First-principles data

tetragonal Ti<sub>3</sub>NbCu<sub>2</sub> (#123)
functional: BLYP
cell volume per atom: 16.1 Å3/atom

cubic NaSrHfNbO<sub>6</sub> (#216)
functional: PBEsol
cell volume per atom: 13.0 Å3/atom

Mo4Mn5CrFe2 (C2/m)
functional: LDA
cell volume per atom: 11.7 Å3/atom

trigonal Rb<sub>2</sub>NaFeH<sub>6</sub> (#164)
functional: SevenNet-0 (machine-learned potential)
remark: without LO-TO splitting
highest Γ-point phonon frequency: 1389 cm^-1

Cu2Sb-type MnAlGe (#129)
functional: LDA
ΔE<sub>f</sub>: -0.20 eV per atom

orthorhombic Cu<sub>2</sub>CdSnSe<sub>3</sub>Te (#40)
functional: PBEsol
calculated bandgap: 0.00 eV

tetragonal ordered PbZnSe<sub>0.5</sub>Te<sub>1.5</sub> (#115), constrained to the Cd<sub>2</sub>Zn<sub>2</sub>SeTe<sub>3</sub> lattice
functional: PBEsol0
calculated bandgap: 0.99 eV

monoclinic LuScC<sub>3</sub>N<sub>6</sub> (#8)
functional: HSE06
calculated direct gap E<sub>g</sub>,dir: 3.512 eV
median ħω of optical transitions: 7.957 eV

rhombohedral Y<sub>3</sub>AlO<sub>6</sub> (#146), pressurized to 9 GPa
functional: PBEsol
static dielectric constant ε<sub>0</sub>: 15.4

wurtzite ZnTe (P63mc), +2% uniaxial strain along [11-20]
functional: HSE12s
effective mass of electrons: 0.12 m_0
experiment: unstrained ZnTe (cubic, F-43m): electron mass = 0.122 m_e

trigonal Ag<sub>2</sub>TcF<sub>6</sub> (#164)
functional: WC
ΔE<sub>f</sub>: -1.54 eV per atom

monoclinic CuAgBiF<sub>8</sub> (#8)
functional: HSE06
magnetization M: 0.09 μ_B/atom

Mn4PAs3 (Pm), +1.2% uniaxial strain along [001]
functional: PBEsol
cell volume per atom: 13.1 Å3/atom

trigonal Ba<sub>2</sub>CoZnO<sub>2</sub>S<sub>2</sub> (#156)
functional: HSE06
calculated bandgap: 2.79 eV

monoclinic In<sub>2</sub>F<sub>3</sub> (#12)
functional: PET-MAD-S 1.6 (machine-learned potential)
cell volume per atom: 18.0 Å3/atom

cubic CSe<sub>2</sub> (#205)
functional: MS2
m<sub>h</sub>* (harmonic average over directions): 1.197 m_0

rhombohedral CdGeO<sub>3</sub> (#167), pressurized to 20 GPa
functional: rSCAN
m<sub>h</sub>* (harmonic average over directions): 1.866 m_0

BiO2 (P42/mnm), started as rutile
functional: HSE06
remark: doubtful: it includes the strain energy of another functional's geometry
ΔE<sub>f</sub>: -0.83 eV per atom

monoclinic PtSnSe<sub>3</sub> (#12)
functional: HSE06
calculated direct gap E<sub>g</sub>,dir: 1.602 eV

trigonal ordered Sr<sub>0.5</sub>Ca<sub>0.5</sub>O (#164), P-3m1 ordering, 38% unlike pairs
functional: PBEsol
cell volume per atom: 15.0 Å3/atom

hexagonal Zr<sub>3</sub>VSb<sub>2</sub>As<sub>2</sub> (#187)
functional: rMS-RPBEl
calculated bandgap: 0.00 eV

orthorhombic ordered HgS<sub>0.25</sub>Se<sub>0.75</sub> (#25)
functional: Stillinger-Weber (force field)
remark: without LO-TO splitting
highest Γ-point phonon frequency: 334 cm^-1

tI16-B<sub>2</sub>CO
functional: AM05
calculated bandgap: 2.82 eV

orthorhombic Sr<sub>3</sub>GeH<sub>2</sub> (#63)
functional: HSE06
cell volume per atom: 25.6 Å3/atom

CaIn2Te4 (I422), -3% biaxial strain in the (001) plane
functional: PBEsol
cell volume per atom: 30.9 Å3/atom

orthorhombic TaV<sub>2</sub>Ni<sub>6</sub>Hg<sub>3</sub> (#65)
functional: HSE06
Debye characteristic temperature from elastic data: 306.6 K

CoPd5 (R32), -3% biaxial strain in the (0001) plane
functional: LDA
calculated bandgap: 0.00 eV

orthorhombic TaRhCu<sub>2</sub>Ni<sub>2</sub> (#44)
functional: PBEsol
bulk modulus: 240 GPa

SrCd5 (F-43m)
functional: PBEsol
crystal density: 7.411 g/cm3
average nearest-neighbor distance ⟨d<sub>NN</sub>⟩: 3.120 Å
cell length a: 8.351 Å
mean radius of the first coordination shell around the cadmium site: 3.171 Å

Y2CuZn4Ga3 (P-4m2)
functional: HISS
cell volume per atom: 17.9 Å3/atom

monoclinic SnPtS<sub>4</sub> (#12), constrained to the SnPtSe<sub>4</sub> lattice
functional: vdW-DF2
calculated direct gap E<sub>g</sub>,dir: 0.868 eV

BaLa2Nb2O9 (I4/mmm), +1% uniaxial strain along [100], other dimensions held
functional: PBEsol
effective mass of electrons: 0.42 m_0